DFT results

At the HSE06 level, Li3DyHo2Te6 (C2/m) (remark: 4f levels left out) shows a computed VBM–CBM gap of 1.55 eV.
At the r2SCAN level, PdCu2Ag (Cmmm) shows a mean interband ε″ (800–2500 nm) of 20.
According to r2SCAN, Zr2Ti2SbAs (I4mm) has a Fermi-level density of states of 0.52 per eV per atom.
At the r2SCAN+rVV10 level, C32H26O8 (P-1) shows an average Bader charge of C of 0.22 e, an average Bader charge of H of 0.09 e and an average Bader charge of O of -1.19 e.